Task: estimate the HSE06 hybrid DFT result for Nb10Ge7 (P-31m).
Answer: density of states within about 0.4 eV of the Fermi level 0.415 states/eV per atom

Q: What does GFN1-xTB (tight binding) give for VW3Se8 (Pmm2) (-1.5% equibiaxial strain in (010))?
A: The density of states within about 0.4 eV of the Fermi level is 0.427 states/eV per atom, the energy relative to the unstrained cell is 4.116 meV/atom and the mean in-plane stress, positive in tension is -2.500 GPa.

Q: What does r2SCAN+D3(BJ) give for Sb6SeS5 (P1) (under 1 GPa)?
A: The density of states within about 0.4 eV of the Fermi level is 0.114 states/eV per atom.

Q: What does BEEF-vdW give for U2Co3Si (P63/mmc) ((0001) in-plane biaxial strain of +3.6%, no out-of-plane cell relaxation)?
A: The density of states within about 0.4 eV of the Fermi level is 1.504 states/eV per atom, the spin polarisation near the Fermi level is 31.38 % and the largest spin moment on one atom is 1.281 μB.

Q: What does DFT (PBEsol) give for Sn13C (I-4m2)?
A: The density of states within about 0.4 eV of the Fermi level is 0.219 states/eV per atom.

Q: What does r2SCAN+D3(BJ)-ATM give for Ag5PdAl9 (R3) (+1.2% equibiaxial strain in (10-10))?
A: The density of states within about 0.4 eV of the Fermi level is 0.257 states/eV per atom.

Q: What does r2SCAN meta-GGA give for MnNi2In3 (P4/mmm) (under 4.5 GPa)?
A: The density of states within about 0.4 eV of the Fermi level is 0.460 states/eV per atom and the largest spin moment on one atom is 3.696 μB.

Task: estimate the r2SCAN+D3(BJ) result for P4Se3 (R-3m).
Answer: density of states within about 0.4 eV of the Fermi level 0.107 states/eV per atom

Q: What does DFT (PBEsol) give for Co4Au (I4/m) (no spin)?
A: The density of states within about 0.4 eV of the Fermi level is 2.360 states/eV per atom and the energy relative to the ferromagnetic start is 244.4 meV per Co atom.

Task: estimate the DFT (PBEsol) result for CoPtIr2Ge2Si6 (Pm).
Answer: density of states within about 0.4 eV of the Fermi level 0.292 states/eV per atom

Q: What does r2SCAN meta-GGA give for Ta5CoRu5Pt (Imm2) (applied [010]–[001] shear of +2.25%)?
A: The density of states within about 0.4 eV of the Fermi level is 0.706 states/eV per atom, the energy relative to the unstrained cell is 2.448 meV/atom and the shear stress is 2.346 GPa.

Task: estimate the optB88-vdW result for W2Mo2NbCrC6 (Cm) ((001) in-plane biaxial strain of -3.6%, no out-of-plane cell relaxation).
Answer: density of states within about 0.4 eV of the Fermi level 0.332 states/eV per atom

Task: estimate the BEEF-vdW result for MnAu5 (Pmmn).
Answer: density of states within about 0.4 eV of the Fermi level 0.378 states/eV per atom, spin polarisation near the Fermi level -31.83 % and largest spin moment on one atom 4.021 μB

Task: estimate the r2SCAN meta-GGA result for BaIrAlO6 (P-31m) (remark: doubtful).
Answer: density of states within about 0.4 eV of the Fermi level 0.710 states/eV per atom, spin polarisation near the Fermi level -2.63 % and energy relative to the P312 order 204.6 meV/atom

Task: estimate the HSE06 hybrid DFT result for VCrP (P-31m).
Answer: density of states within about 0.4 eV of the Fermi level 0.356 states/eV per atom

Task: estimate the r2SCAN+rVV10 result for Y8C2BiPb3 (Amm2) (-0.8% biaxial strain in the (001) plane).
Answer: density of states within about 0.4 eV of the Fermi level 0.451 states/eV per atom

Q: What does MS-B86bl give for Cu3Ge (Pm-3m) (under 9 GPa) (remark: doubtful: the average over energy may be far from the value at the Fermi level itself, and can even change the other way)?
A: The density of states within about 0.4 eV of the Fermi level is 0.285 states/eV per atom.

Task: estimate the r2SCAN meta-GGA result for Nb3Co4Ge4 (Immm).
Answer: density of states within about 0.4 eV of the Fermi level 0.623 states/eV per atom

Q: What does r2SCAN meta-GGA give for Mn3NbZn8 (P3m1) (under 10 GPa)?
A: The density of states within about 0.4 eV of the Fermi level is 0.416 states/eV per atom, the spin polarisation near the Fermi level is -39.69 % and the largest spin moment on one atom is 3.718 μB.

Task: estimate the r2SCAN meta-GGA result for NiTi2S4 (C2/m).
Answer: density of states within about 0.4 eV of the Fermi level 0.450 states/eV per atom, shear modulus (Hill average) 56.95 GPa, Young's modulus (Hill average) 143.1 GPa, Poisson's ratio (Hill average) 0.256, longitudinal speed of sound in a polycrystal 6.441 km/s and transverse speed of sound in a polycrystal 3.688 km/s

Q: What does r2SCAN meta-GGA give for Sn3Ge2Si (P3m1) (+0.75% equibiaxial strain in (0001))?
A: The density of states within about 0.4 eV of the Fermi level is 0.112 states/eV per atom, the energy relative to the unstrained cell is 1.033 meV/atom and the mean in-plane stress, positive in tension is 0.846 GPa.

Q: What does DFT-LDA give for W3GaC2 (P63/mmc) (-2.4% equibiaxial strain in (0001))?
A: The density of states within about 0.4 eV of the Fermi level is 0.631 states/eV per atom, the energy relative to the unstrained cell is 19.47 meV/atom and the mean in-plane stress, positive in tension is -9.903 GPa.

Task: estimate the DFT (PBEsol) result for Ba3Au2Zn2P4 (P-3m1) (-3% equibiaxial strain in (0001)).
Answer: density of states within about 0.4 eV of the Fermi level 0.234 states/eV per atom and mean in-plane stress, positive in tension -3.735 GPa

Task: estimate the DFT (PBEsol) result for ScHf3C2Te2 (P-3m1) (P-3m1 ordering, 17% unlike pairs).
Answer: density of states within about 0.4 eV of the Fermi level 0.324 states/eV per atom and energy relative to the P3m1 order 0.088 meV/atom

Q: What does HSE06 hybrid DFT give for Au3GeS4 (Pmn21)?
A: The density of states within about 0.4 eV of the Fermi level is 0.384 states/eV per atom.

Task: estimate the DFT (PBEsol) result for Mo2PtNiSi2 (F-43m).
Answer: density of states within about 0.4 eV of the Fermi level 1.035 states/eV per atom, spin polarisation near the Fermi level 6.51 % and largest spin moment on one atom 0.664 μB

Task: estimate the SCAN result for Ru4CoPtAl6 (P4/mmm).
Answer: density of states within about 0.4 eV of the Fermi level 0.551 states/eV per atom

Q: What does DFT (PBEsol) give for AuIn2 (Pnma) (-1% equibiaxial strain in (001))?
A: The density of states within about 0.4 eV of the Fermi level is 0.381 states/eV per atom, the energy relative to the unstrained cell is 1.896 meV/atom and the mean in-plane stress, positive in tension is -1.168 GPa.

Q: What does WC give for Mo3Co4Ni5 (P4/mmm)?
A: The density of states within about 0.4 eV of the Fermi level is 1.303 states/eV per atom.

Task: estimate the MS0 result for C4H9P7 (P21/m).
Answer: density of states within about 0.4 eV of the Fermi level 0.078 states/eV per atom

Q: What does rev-vdW-DF2 give for VMo4S4Se6 (P3m1)?
A: The density of states within about 0.4 eV of the Fermi level is 0.505 states/eV per atom, the spin polarisation near the Fermi level is 0.52 % and the largest spin moment on one atom is 0.315 μB.

Q: What does HSE06 hybrid DFT give for Gd2YMn4Sn4 (Immm) (remark: not the ground state)?
A: The density of states within about 0.4 eV of the Fermi level is 0.423 states/eV per atom, the spin polarisation near the Fermi level is -59.32 % and the largest spin moment on one atom is 7.084 μB.